First-principles data

Q: What does RPBE-D3//r2SCAN+rVV10 give for CF₃COOH on amorphous HfO₂ with 6.7 OH/nm² (coverage 0.84 × 10¹⁴ cm⁻², molecular state) (remark: not checked against measurements; one small patch, and a learned potential made the glass; at best metastable, as a reacted form is lower in r2SCAN+rVV10; a bond of the surface opens)?
A: The E_slab+ads − E_slab − E_ads,free is -0.47 eV.

Task: estimate the ωB97M-V//r2SCAN+rVV10 result for Sn(NMe2)4 adsorbed on Si(111), with one H on each top Si atom (coverage 0.87 × 10¹⁴ cm⁻², molecular state) (remark: not checked against measurements).
Answer: E_slab+ads − E_slab − E_ads,free -0.61 eV

Task: estimate the RPBE-D3//r2SCAN+rVV10 result for EtNH2 adsorbed on hydroxylated α-Al2O3(0001), with 15.3 bridging OH per nm² (coverage 0.73 × 10¹⁴ cm⁻², molecular state) (remark: not checked against measurements).
Answer: E_slab+ads − E_slab − E_ads,free -0.63 eV

Task: estimate the RPBE-D3//r2SCAN+rVV10 result for Ru(EtCp)2 adsorbed on Ge(100)-(2×1), with one Cl on each dimer atom (coverage 0.78 × 10¹⁴ cm⁻², molecular state) (remark: not checked against measurements; the gap nearly closes, so it's sensitive to the cell and method).
Answer: E_slab+ads − E_slab − E_ads,free -0.65 eV

Q: What does r2SCAN+rVV10//rev-vdW-DF2 give for adsorbed CH₂CHOH on Ru(0001) (remark: the same calculation in rev-vdW-DF2 missed its lab check)?
A: The chemisorption or physisorption energy (negative if bound) is -1.83 eV and the formation energy w.r.t. CH₄(g) + H₂O(g) + H₂(g) is 1.44 eV.

Task: estimate the ωB97M-V//r2SCAN+rVV10 result for SiMe3(NMe2) adsorbed on α-quartz SiO2(0001) with 9.7 geminal silanols per nm² (coverage 0.70 × 10¹⁴ cm⁻², molecular state) (remark: the same calculation in r2SCAN+rVV10 missed its lab check).
Answer: E_slab+ads − E_slab − E_ads,free -0.72 eV

Task: estimate the r2SCAN+rVV10//rev-vdW-DF2 result for SiF4 adsorbed on Ir(211) (remark: the same calculation in rev-vdW-DF2 missed its lab check).
Answer: chemisorption or physisorption energy (negative if bound) -0.38 eV and formation energy w.r.t. HF(g) + SiH₄(g) + H₂(g) -5.91 eV

Q: What does vdW-DF2 give for Hf(MeCp)2Me(OMe) adsorbed on Mo(110), with half a layer of O in threefold hollows (2×1) (coverage 0.55 × 10¹⁴ cm⁻², molecular state) (remark: not checked against measurements; at best metastable, as a reacted form is lower in r2SCAN+rVV10)?
A: The E_slab+ads − E_slab − E_ads,free is -0.96 eV.

Q: What does RPBE//rev-vdW-DF2 give for AlH3(N(CH3)3) adsorbed on Al-terminated RuAl(100) precovered with 1.9 tmm per nm² (1.07 nm² cell, tmm: trimethylenemethane) (remark: the same calculation in rev-vdW-DF2 missed its lab check on clean surfaces)?
A: The chemisorption or physisorption energy (negative if bound) is -1.06 eV and the adsorption energy relative to that on the clean surface (positive = destabilized) is 0.22 eV.

Q: What does rev-vdW-DF2 give for AlEt3 adsorbed on TiN(111), with a full layer of O in the places of the next N, and H on one O in three (coverage 1.08 × 10¹⁴ cm⁻², molecular state) (remark: not checked against measurements; an idealized termination; counts from the monomer, though the vapour can be largely dimers)?
A: The E_slab+ads − E_slab − E_ads,free is -1.52 eV.

Q: What does HSE06-D3//r2SCAN+rVV10 give for AlMe2(OiPr) adsorbed on amorphous Si3N4 with 4.3 NH2 and 4.3 NH per nm² (coverage 0.86 per nm², intact) (remark: not checked against measurements; one small patch, and a learned potential made the glass; counts from the monomer, though the vapour can be largely dimers; the surface is metastable, as it has a lower form)?
A: The E_slab+ads − E_slab − E_ads,free is -2.11 eV.

Q: What does RPBE-D3//r2SCAN+rVV10 give for MoCl5 adsorbed on a free monolayer of MoS2 (coverage 0.72 per nm², intact) (remark: not checked against measurements)?
A: The E_slab+ads − E_slab − E_ads,free is -0.57 eV.